Simulation summary

Task: estimate the r²SCAN+rVV10 result for NbReSe2Te2 (P3m1).
Answer: lowest q = 0 optical phonon frequency ν$_{opt}$ (minus sign if imaginary) 23.20 cm⁻¹

Q: What does HSE06 give for Cs$_4$Sr$_4$P$_2$BiAs (I4mm, #107) (remark: doubtful: it includes the strain energy of another functional's geometry)?
A: The energy relative to the composition-weighted average of Cs$_2$Sr$_2$PAs and Cs$_2$Sr$_2$PBi in their P4mm forms is 2.202 meV per atom.